Pd3Al (P4/mbm) / PET-OMat-S (machine-learned potential) / Hill-averaged shear modulus GH: 53.74 GPa / modulus of elasticity (Hill average): 144.7 GPa / elastic stiffness coefficient c11: 252.2 GPa / elastic stiffness coefficient c12: 85.57 GPa / elastic stiffness coefficient c13: 129.8 GPa / elastic stiffness coefficient c33: 223.1 GPa